* clean RuAl(110) surface, C atom (in CH3; bonded to 3 H, and to 2 Ru of the surface) of reacted SiMe3(NHSiMe3) (split into C5H16NSi2 (on Ru) and CH3 (on Ru)), coverage 1.00 per nm²: RPBE ΔSCF on r2SCAN+rVV10 geometries (remark: its lab check passed, but had no case like this; other products may be lower) Fermi-referenced C 1s XPS binding energy calibrated to a single measured peak 283.94 eV
* α-cristobalite SiO2(101) with 4.9 single silanols per nm², etch step (*O)3SiCl + HF(g) + H2O(g) → (*O)2SiClF + *OH + H2O(g) (HF breaking the Si-O back bond, with H2O as the proton's relay), 1.63 nm² cell: HSE06-D3(BJ)//r2SCAN+rVV10 with a CCSD(T) cluster correction (remark: not checked against measurements; a better way to the gas may need less) desorption energy of the gas-phase product 0.42 eV
* isolated As⁰–Sb⁰ atom pair, lowest electronic state found, positive if the Sb end is positive: scalar-relativistic r2SCAN dipole at 0.3 Å internuclear separation -1.13 D, dipole at 0.35 Å internuclear separation -2.03 D, dipole at 0.4 Å internuclear separation -0.85 D, dipole at 0.45 Å internuclear separation -1.03 D, dipole at 0.5 Å internuclear separation -3.11 D, dipole at 0.6 Å internuclear separation -1.71 D
* excess nitrogen atom in a-W2N, in one cell, at the most stable site, with nearby atoms W 2.02, W 2.08, W 2.09, W 2.09 Å away, without zero-point energy: RPBE on rescaled r2SCAN geometries (remark: not checked against measurements; the glass itself settled at a site, which makes this unsure; a learned potential made the glass) incorporation energy per atom at the most stable site (N2 gas reference) -0.89 eV
* isolated Mg⁰–Pt⁰ atom pair, lowest electronic state found, head-on collision, by centre-of-mass energy: scalar-relativistic r2SCAN (remark: not checked against measurements) distance of closest approach r0 at E = 300 eV 0.782 Å, distance of closest approach r0 at E = 1000 eV 0.552 Å, distance of closest approach r0 at E = 3000 eV 0.3825 Å
* pristine (010) facet of Pnma NiSi (smallest lattice constant b), surface Ni atom (bonded to 4 Si, and to O of the adsorbate; 0.1 Å above the adsorbate-free surface's top heavy atom) beside intact adsorbed EtCOOH, coverage 0.89 per nm²: RPBE ΔSCF on r2SCAN+rVV10 geometries (remark: its lab check passed, but had no case like this; the thin slab distorts; the surface is metastable, as it has a lower form; at best metastable, as a reacted form is lower; a bond of the surface opens) ΔEB(Ni 2p3/2) relative to the substrate line -0.90 eV
* 5-layer stack of BN in Ab Bc Ca Ab Ba stacking, sites lettered from the bottom, anions in capitals: rev-vdW-DF2 with spin-orbit coupling (remark: not checked against measurements) difference in mean electrostatic potential at the atomic sites (layer 2 minus layer 1, counted from the bottom) 163.0 mV, difference in mean electrostatic potential at the atomic sites (layer 3 minus layer 2, counted from the bottom) 142.9 mV, difference in mean electrostatic potential at the atomic sites (layer 4 minus layer 3, counted from the bottom) 138.0 mV, difference in mean electrostatic potential at the atomic sites (layer 5 minus layer 4, counted from the bottom) -24.3 mV
* gaseous Co(NH2), name: amidocobalt: binary-encounter-Bethe (BEB) theory on Hartree-Fock orbitals with an ωB97M-V threshold (remark: not checked against measurements; Hartree-Fock's electronic state may differ from DFT's; spin-contaminated) total ionisation cross section σ_ion for 50 eV electrons 5.80 Å², total ionisation cross section σ_ion for 70 eV electrons 6.06 Å², total ionisation cross section σ_ion for 100 eV electrons 5.94 Å², total ionisation cross section σ_ion for 200 eV electrons 4.98 Å², total ionisation cross section σ_ion for 500 eV electrons 3.17 Å², total ionisation cross section σ_ion for 1000 eV electrons 2.01 Å²
* cubic diamond (C), arsenic in an interstitial position, charge +2, 1 unpaired electron, no free-carrier scattering, 1e20 defects/cm³: HSE06 (partly with r2SCAN force constants) + T-matrix and Boltzmann transport (remark: the same calculation in r2SCAN missed its lab check on dopants that give free carriers; leaves out scattering by the defect's spin or reorientation; from a small supercell, whose images affect the defect strongly) lattice thermal conductivity κL at 300 K with the defect modeled as a massless force-constant perturbation 627 W/mK
* amorphous oxide with a metal composition of In:Ga:Zn = 10:1:1, O atom (bonded to 4 In; 3.53 Å from the defect) at interstitial H (charge +1; as a hydroxyl; nearest metals In at 2.7 Å, In at 2.7 Å, In at 2.8 Å, In at 2.8 Å and In at 2.9 Å): HSE06 on r2SCAN geometries (remark: such values missed their lab check; a learned potential made the glass) C_Q(¹⁷O) 2.17 MHz
* beta-Si3N4, carbon dopant on a silicon site paired with oxygen in an interstitial position, charge -1, spin 1/2, about C1 symmetry, nucleus: N with 3 Si at 1.74 Å, 2.77 Å from the atom with the most spin: HSE (remark: this charge is never the stable one) ¹⁴N principal hyperfine coupling constant (smallest in magnitude) 1.37 MHz, principal component of A(¹⁴N) with the second-largest magnitude 1.37 MHz, largest-magnitude principal value of the ¹⁴N hyperfine tensor 10.6 MHz, part of the ¹⁴N hyperfine constant a_iso due to core-electron spin polarization -2.88 MHz
* amorphous oxide with a metal composition of In:Ga:Zn = 2:1:3, O atom (bonded to 3 In and 1 Zn at 2.00 to 2.46 Å), defect-free, quenched sample 1: LAK on r2SCAN geometries (remark: such values missed their lab check; a learned potential made the glass) C_Q(¹⁷O) 3.89 MHz
* aqueous HCl + Hf(NH2)3(NHHf(NH2)3) reaction that gives HfCl(NH2)3 + Hf(NH2)4, undissociated molecules at 1 mol/L in pure water, no explicit solvent: DLPNO-CCSD(T)/CBS//B3LYP-D4 plus ωB97M-V/SMD solvation (remark: checked against only a few measurements) Gibbs free energy of reaction at 25 °C -105.0 kJ mol⁻¹
* hydroxylated (-111) face of monoclinic-phase HfO2 bearing 2.3 terminal and 2.3 bridging OH groups per square nanometer, O atom (in C7H12HfNO; bonded to H and Hf, and to Hf of the surface) of the adsorbed product of the step O-Hf(C5H5)(NMe2)2* + H2O → O-Hf(C5H5)(NMe2)(OH)* + HNMe2 (earlier: HfCp(NMe2)3 binds at O-H and loses NMe2 as HNMe2), coverage 0.76 per nm²: PBEsol ΔSCF on r2SCAN+rVV10 geometries (remark: not checked against measurements; the product may have lower forms) O 1s core-level shift with respect to O bound to 2 H atoms in gaseous H2O -2.60 eV
* reaction Rh(EtCp)(cod)(g) + 67/2 N2O(g) → Rh(s) + 15 CO2(g) + 7 H2(g) + 67/2 N2(g) + 7/2 H2O(g), cod: 1,5-cyclooctadiene: CCSD(T) with measured sublimation enthalpies reaction enthalpy at 298 K -101.09 eV
* the gas-phase reaction Ru(C6H6)(tmm) → Ru(C6H6) + tmm, tmm: trimethylenemethane: a collision-limit estimate on r2SCAN-D4//PBE0-D3(BJ) with Lindemann falloff (remark: not checked against measurements; a species has a lower, rearranged form) log10 of the upper limit to the rate constant in s⁻¹ at 300 °C in 100 Pa of N2 -21.6
* H/Si(111) at a coverage of one H on every top-layer Si atom, etch step (*Si)SiHF2 + H2O(g) → *SiH + SiHF2(OH)(g) (H2O breaking the last Si-Si back bond), 1.15 nm² cell: transition-state theory on r2SCAN+rVV10 (remark: this method missed its lab check on barriers) log₁₀ of the barrier-crossing rate (s⁻¹ per free site) from the gas phase at 25 °C and 1 Torr -14.2, log₁₀ of the barrier-crossing rate (s⁻¹ per free site) from the gas phase at 250 °C and 1 Torr -7.2, log₁₀ of the barrier-crossing rate (s⁻¹ per free site) from the gas phase at 600 °C and 1 Torr -3.3, base-10 logarithm of the first-order rate constant in s⁻¹ for reaction of the adsorbed reactant at 25 °C -8.6, base-10 logarithm of the first-order rate constant in s⁻¹ for reaction of the adsorbed reactant at 250 °C -0.4
* WOCl3(ads) → WCl3(ads) + O(ads) on the W(110) surface: rev-vdW-DF2 (remark: the saddle has no imaginary mode on a rigid slab; further bonds break past the saddle) length of the breaking W-O bond in the transition state 2.71 Å, q_Bader(ads) at the TS -1.92 e, zero-point energy correction to the forward activation energy -0.03 eV
* gas-phase dissociation iPr⁻ → CMe2⁻ + H, parent molecule: isopropyl radical: ωB97M-V//ωB97X-D3(BJ) (remark: not checked against measurements; more diffuse functions might bind the anion more; the ion is at best metastable) reaction energy for dissociation at 0 K 3.82 eV
* SiBrCl3 on the Si/Ti-terminated C54 TiSi2(131) surface (a < b < c setting): RPBE//rev-vdW-DF2 (remark: the same calculation in rev-vdW-DF2 missed its lab check) adsorption energy E_ads (negative = bound) 0.13 eV, formation energy ΔEf with respect to gaseous HCl, SiH4, HBr and H2 -2.58 eV
* the aqueous cleavage of the In-As bond of InCl2(H2O)-AsH2 (a cluster model of InAs) by HF, 3 further explicit waters, etchant at 1 mol/L, a path on which the metal first binds the new group: ωB97M-V/C-PCM//B3LYP-D4 (remark: this method missed its lab check; the change with temperature is unreliable; the metal has fewer neighbors than in many solids, so may react far more easily than its film; the metal may hold too few waters; ωB97M-V's barriers on metals are below measured ones) common logarithm of the transition-state theory (TST) rate per bond per second in 1 molar etchant at 80 °C -1.3
* reaction H2O + SiF(OH)2(NHSiH3) → SiH3(NH2) + SiF(OH)3 in aqueous solution, undissociated molecules at 1 mol/L in pure water, no explicit solvent: DLPNO-CCSD(T)/CBS//B3LYP-D4 plus ωB97M-V/SMD solvation (remark: checked against only a few measurements) Gibbs free energy of reaction at 25 °C -34.9 kJ mol⁻¹
* WSi2 (No. 139), boron in an interstitial position, most stable site, B next to 4 Si and 4 W: r²SCAN B Bader charge -2.17 e, volume of the B atom's Bader basin 11.7 Å³
* 4H-SiC (No. 186), iron in an interstitial position, 4H polytype, charge +2, no free-carrier scattering, 1e20 defects/cm³: r2SCAN + T-matrix and Boltzmann transport (remark: this method missed its lab check on dopants that give free carriers; the defect's scattering is probably a little low) avg. phonon-defect relaxation rate 1/τ_def (f = 2 THz) 0.33 ns⁻¹, avg. phonon-defect relaxation rate 1/τ_def (f = 3 THz) 1.8 ns⁻¹, avg. phonon-defect relaxation rate 1/τ_def (f = 4 THz) 6.4 ns⁻¹, avg. phonon-defect relaxation rate 1/τ_def (f = 6 THz) 40 ns⁻¹, avg. phonon-defect relaxation rate 1/τ_def (f = 8 THz) 130 ns⁻¹, avg. phonon-defect relaxation rate 1/τ_def (f = 12 THz) 120 ns⁻¹